Computed values

LaOH in R-3m
functional: MACE-MPA-0 (machine-learned potential)
elastic constant C44: 37.10 GPa
Poisson's ratio (Voigt–Reuss–Hill average): 0.277
longitudinal sound velocity v_l (polycrystalline): 4.997 km/s
speed of sound (shear waves, polycrystal): 2.776 km/s
θ_D from the mean sound velocity: 368.0 K

Ti2Fe2Ir2SnAl in P-4m2, -2% uniaxial strain along [110]
functional: r2SCAN meta-GGA
electronic density of states near the Fermi level (within about 0.2 eV): 0.262 states/eV per atom
spin polarization near the Fermi level: 79.02 %
highest spin moment of any atom: 0.946 Bohr magnetons
strain energy E_s: 2.699 meV atom⁻¹
σ_uniaxial (tensile > 0): -4.011 GPa

Sr3Ga2S6 in I4/mmm
functional: HSE06 hybrid DFT
electronic density of states near the Fermi level (within about 0.4 eV): 0.080 states/eV per atom

HoSCl in Pmmn
functional: rev-vdW-DF2
cell length a: 4.015 angstrom
cell parameter along the b axis: 5.327 angstrom
lattice constant c: 7.340 angstrom
D_calc: 4.917 g/cc
average nearest-neighbour interatomic distance: 2.671 angstrom
shortest Ho–neighbor distance in the first coordination shell: 2.653 angstrom

NbW₇ intermetallic in No. 123, uniaxial strain ε = +3.6% along [110]
functional: r2SCAN meta-GGA
mean strain normal to the load axis: -0.919 %

potassium lead tantalum oxide KPbTa₂O₆ in No. 225
functional: MACE-MPA-0 (machine-learned potential)
polycrystalline shear modulus in the Voigt-Reuss-Hill approximation: 80.54 GPa
polycrystalline Young's modulus (Hill): 208.4 GPa
elastic constant C11: 310.5 GPa
elastic constant C12: 97.31 GPa
elastic constant C44: 66.69 GPa
Poisson's ratio (Voigt–Reuss–Hill average): 0.294

Al2Ga2SSe5 in Cm
functional: rev-vdW-DF2
computed direct band gap: 0.594 eV

Ni12AlBi3 in P4/mmm
functional: r2SCAN meta-GGA
D_calc: 10.92 g/cc
average nearest-neighbour interatomic distance: 2.577 angstrom
cell length a: 3.743 angstrom
lattice constant c: 14.74 angstrom
mean Bi-site bond distance (CN = 12): 2.668 angstrom

MnPt₁₄Sn intermetallic in No. 123
functional: MACE-MPA-0 (machine-learned potential)
polycrystalline shear modulus in the Voigt-Reuss-Hill approximation: 58.15 GPa
polycrystalline Young's modulus (Hill): 160.9 GPa
elastic constant C11: 327.3 GPa
elastic constant C12: 164.8 GPa
elastic constant C13: 201.6 GPa
elastic constant C33: 286.9 GPa

calcium cobalt oxide Ca₂CoO₃ in No. 71, constrained to the Ca₂MnO₃ lattice
functional: DFT-LDA
electronic density of states near the Fermi level (within about 0.4 eV): 0.695 states/eV per atom
highest spin moment of any atom: 2.408 Bohr magnetons

Zr3AlP in Cmcm
functional: optB86b-vdW
electronic density of states near the Fermi level (within about 0.2 eV): 0.761 states/eV per atom

indium aluminum antimonide In₅AlSb₆ in No. 6
functional: PET-MAD-S 1.6 (machine-learned potential)
compression modulus: 44 GPa